| Compound | Symmetry | expt. | Functional | Result |
|---|---|---|---|---|
| H2SCl2O4 | Cm | - | PBE+D3 | density 2.04 g/cm³ |
| MgUHf2N4 | I4/mmm | - | DFT (r2SCAN) | density 11.54 g/cm³; cohesive energy 6.47 eV/atom; states at Fermi level 0.292 per eV per atom |
| MgPdHg | P-3m1 | - | DFT (r2SCAN) | density 10.44 g/cm³; cohesive energy 2.48 eV/atom; states at Fermi level 0.30 per eV per atom |
| EuBi3O4Cl4 | Pmm2 | - | r²SCAN+rVV10 | density 7.43 g/cm³; energy above competing phases -8 meV/atom; cohesive energy 4.11 eV/atom |
| CsNaSiF6 | P4/nmm | - | DFT (r2SCAN) | density 3.28 g/cm³; cohesive energy 4.63 eV/atom |
| LaPd2Al3 | Cmcm | - | DFT (r2SCAN) | density 6.30 g/cm³; energy above competing phases 36 meV/atom; cohesive energy 4.66 eV/atom; states at Fermi level 0.44 per eV per atom |
| CaPb2OsO6 | P21/c | - | DFT (r2SCAN) | density 8.85 g/cm³; energy above competing phases -13 meV/atom; cohesive energy 4.95 eV/atom; states at Fermi level 0.21 per eV per atom |
| CsCdTl3 | P4/nmm | - | DFT (r2SCAN) | density 8.07 g/cm³; energy above competing phases 39 meV/atom; cohesive energy 1.70 eV/atom; states at Fermi level 0.57 per eV per atom |
| cobalt hydroxybromide (Co2(OH)3Br) | R-3m | - | DFT (r2SCAN) | density 4.06 g/cm³; energy above competing phases -5 meV/atom; cohesive energy 3.96 eV/atom |
| NaAuSb | Pnma | - | PBE0 | density 7.92 g/cm³ |
| ScAl3O6 | R32 | - | DFT (r2SCAN) | density 3.98 g/cm³; energy above competing phases 60 meV/atom; cohesive energy 6.57 eV/atom |
| cassiterite (tin dioxide) | - | density = 7 g/cm³ (288 to 298 K), cohesive energy = 1381.1 kJ/mol (atomisation enthalpy at 298 K) | r²SCAN+rVV10 | density 6.95 g/cm³; energy above competing phases -548 meV/atom; cohesive energy 5.01 eV/atom |
| BeMnCl4 | I-4 | - | r²SCAN+U+rVV10 | density 2.43 g/cm³; energy above competing phases 52 meV/atom |
| CsCoF4 | P4/mmm | - | r²SCAN+U | density 4.49 g/cm³; energy above competing phases 8 meV/atom |
| copper(II) chloride (CuCl2) | C2/c | CuCl2 (C2/m): density = 3.386 g/cm³ (anhydrous), cohesive energy = 2.85 eV per atom (heats of formation) | r²SCAN+rVV10 | density 3.62 g/cm³; energy above competing phases 21 meV/atom; cohesive energy 3.03 eV/atom |
| α-manganese orthosilicate | - | density = 4.129 g/cm³ (300 K) | DFT (r2SCAN) | density 4.17 g/cm³; energy above competing phases -14 meV/atom; cohesive energy 5.63 eV/atom |
| KCuF4 | P-62m | - | DFT (r2SCAN) | density 3.46 g/cm³; cohesive energy 3.57 eV/atom |
| Al3AsP2 | P42/mmc | - | DFT (r2SCAN) | density 2.30 g/cm³; energy above competing phases 206 meV/atom; cohesive energy 3.91 eV/atom |
| SrCr3O4 | Pm-3n | - | DFT (r2SCAN) | density 5.36 g/cm³; cohesive energy 5.15 eV/atom |
| NaOH·3H2O | Cm | - | r²SCAN+rVV10 | density 1.75 g/cm³; energy above competing phases 23 meV/atom; cohesive energy 3.58 eV/atom |
| BaBe2As2 | I4/mmm | - | DFT (r2SCAN) | density 5.12 g/cm³; cohesive energy 3.85 eV/atom |
| ScU3Sb2Te3 | P63/mcm | - | r²SCAN+rVV10 | density 9.40 g/cm³; energy above competing phases 73 meV/atom; cohesive energy 4.86 eV/atom; states at Fermi level 0.31 per eV per atom |
| cobalt metagermanate (CoGeO3) | Fdd2 | - | r²SCAN+U | density 5.66 g/cm³; energy above competing phases 107 meV/atom |
| LiNiRuO4 | C2 | - | r²SCAN+U | density 5.27 g/cm³ |
| ordered Rb0.5Na0.5CuO2 | P-1 | - | r²SCAN+rVV10 | density 4.26 g/cm³; energy above competing phases 38 meV/atom; cohesive energy 3.84 eV/atom |
| WCoP | Pnma | - | DFT-PBE | density 12.41 g/cm³; energy above competing phases -24 meV/atom; cohesive energy 6.08 eV/atom; states at Fermi level 0.43 per eV per atom |
| K2Al2As2O7 | P-3m1 | - | r²SCAN+rVV10 | density 3.15 g/cm³; energy above competing phases -15 meV/atom; cohesive energy 5.08 eV/atom |
| KAuI2 | I-42m | - | r²SCAN+rVV10 | density 5.37 g/cm³; cohesive energy 2.75 eV/atom |
| Nd(OH)3·H2O | P21/m | - | r²SCAN+rVV10 | density 3.95 g/cm³; energy above competing phases 43 meV/atom |
| ThCo4Sn | F-43m | - | DFT (r2SCAN) | density 10.24 g/cm³; cohesive energy 4.69 eV/atom; states at Fermi level 1.63 per eV per atom |
| Ca5Sb3As | P63/mcm | - | DFT (r2SCAN) | density 4.03 g/cm³; energy above competing phases 72 meV/atom; cohesive energy 3.48 eV/atom; states at Fermi level 0.45 per eV per atom |
| wurtzite manganese telluride | - | MnTe (P63/mmc): cohesive energy = 585 kJ/mol (heats of formation); MnTe (α, NiAs type, P63/mmc): density = 6.062 g/cm³ (298 K, X-ray unit cell volume) | r²SCAN+rVV10 | density 4.90 g/cm³; cohesive energy 3.52 eV/atom |